DFT-r2SCAN gives trigonal AcAl2Ge2 [P-3m1, trigonal] a total magnetic moment per atom of 0.00 Bohr magnetons per atom. DFT-r2SCAN predicts that tetragonal ThSbN [P4/nmm, tetragonal] has a total magnetic moment per atom of 0.00 Bohr magnetons per atom. DFT-r2SCAN predicts that cubic Gd3YSbAs3 [Pm-3m, cubic] has a total magnetic moment per atom of 0.00 Bohr magnetons per atom. r2SCAN+rVV10 gives tetragonal Mn2CrO6 [P4_2/mnm, tetragonal] a total magnetic moment per atom of 0.00 Bohr magnetons per atom.